We ran r2SCAN meta-GGA on AuPt2Sr5 (I4/mcm) and found that its spectral width of the indefinite-permittivity range is 0.00 eV and its ⟨ε_2^inter⟩ (800–2500 nm) is 26.
When cubic Laves phase Fe2Hf is calculated with r2SCAN with spin–orbit coupling, the spin magnetization is 0.97 T. When it is measured, the saturation moment per atom is 0.973 μB (MgCu2 type).
When Al5Ni2Mn (I4/mmm) is calculated with r2SCAN meta-GGA (remark: metallic, and in good metals electrons carry most of the heat), the Pugh's ductility index (B/G) is 1.63, the longitudinal speed of sound is 6.94 km/s, the shear wave velocity is 4.03 km/s, the average acoustic velocity is 4.48 km/s, the Debye temperature is 564 K and the minimal lattice thermal conductivity (k_min) is 1.5 W/mK.
We ran r2SCAN meta-GGA on TmAl2 (Fd-3m) and found that its Re(ε) at 633 nm is 3.0 and its Im(ε) at 633 nm is 39.
We ran r2SCAN+rVV10 on MgBrCl (P21/m) and found that its abs(C_Q) for Br is 18.7 MHz, its highest Br NQR frequency is 10.7 MHz, its zz component of the Cl electric-field-gradient tensor in its principal axis system is -2.58 ×10²¹ V/m², its chlorine electric field gradient (EFG) asymmetry parameter is 0.44, its abs(C_Q) for Cl is 5.10 MHz and its highest Cl NQR frequency is 2.63 MHz.
We ran r2SCAN meta-GGA on AlGa3IrCa (Pmma) and found that its product of resistivity and electron mean free path along the least favourable axis is 31.7 ×10⁻¹⁶ Ω m².
When CaSr4 (C2/m) is calculated with r2SCAN meta-GGA, the cell volume per atom is 53.8 A^3/atom.
We ran r2SCAN meta-GGA on TaHf2Ca3N6 (C2/m) and found that its Re(ε) at 633 nm is 4.6 and its Im(ε) at 633 nm is 0.39.
We ran r2SCAN+rVV10 on C10H10N4 (P-1) and found that its E_f is 0.00 eV per atom.
We ran r2SCAN meta-GGA on Sn3Pd4Ca2Ge (P-4m2) and found that its density of states at the Fermi energy is 0.43 per eV per atom.
We ran r2SCAN meta-GGA on Co2TiSc2 (C2/c) and found that its maximum sphere-projected spin moment is 0.17 μ_B, its average spin splitting in the highest 1 eV of occupied states is 0.029 eV, its average spin splitting in the lowest 1 eV of unoccupied states is 0.021 eV and its energy change from the most favourable altermagnetic order to the most favourable competing order is -1.8 meV per magnetic atom.
We ran r2SCAN meta-GGA on Ir2La2Ca3 (C2/m) and found that its average net Bader charge per Ca atom is 1.05 e, its average net Bader charge per La atom is 0.89 e and its average net Bader charge per Ir atom is -2.47 e.
When Th2CCl3 (C2/m) is calculated with r2SCAN+rVV10, the CB effective mass m_e* at 4° from the a* direction is 2.6 mₑ, the electron effective mass along the b axis is 5.2 mₑ and the effective mass of electrons at an angle of 4° to the crystallographic c axis is 8.6 mₑ.
When UAc2Na3Se6 (C2/m) is calculated with r2SCAN+rVV10, the shortest U–Se bond length is 2.98 Å, the shortest Na–Se bond length is 3.02 Å and the shortest Ac–Se bond length is 3.08 Å.
When Zr4PtGa (P4/mcc) is calculated with r2SCAN meta-GGA, the abs(C_Q) for Ga is 28.5 MHz and the highest Ga NQR frequency is 14.2 MHz.
We ran r2SCAN+rVV10 on C13H13FN2O3 (P-1) and found that its cell volume per atom is 9.5 A^3/atom.